RPBE//r2SCAN+rVV10 gives the removal of one surface atom as SiF4(g) on H-capped Si(100)-(2×1) dimer surface, one H per dimer atom, after F substitution of 6.8 H per square nanometre (A = 1.18 nm² per surface cell) (remark: not checked against measurements; an upper bound) an E<sub>removal</sub> (easiest site found, any ligands from the surface) of 3.32 eV.

r2SCAN+rVV10 gives the removal of one surface atom as MoF4(g) on clean Mo(100) surface after uptake of 5.1 F atoms/nm² (A = 0.79 nm² per surface cell) (remark: not checked against measurements; an upper bound; r2SCAN+rVV10's magnetism here may be an artefact) an E<sub>removal</sub> (easiest site found, any ligands from the surface) of 7.56 eV.